Compound, System, Functional, Remark, "Ta 4f7/2 binding energy (referenced to the Fermi level, calibrated to one measured line) [eV]"
"bare cubic TaN(100), distorted", "surface Ta atom (bonded to 5 N, and to Si of the adsorbate; 0.6 Å below the adsorbate-free surface's top heavy atom) beside reacted SiH2I2 (split into H2ISi (on Ta) and I (on Ta)), coverage 0.65 per nm²", r²SCAN ΔSCF on r²SCAN+rVV10 geometries, "its lab check passed, but had no case like this; the thin slab distorts; the surface is metastable, as it has a lower form; the slab is probably too thin, so it may be 0.4 eV off; its calibration, in a metal, may not carry over; other products may be lower", 23.75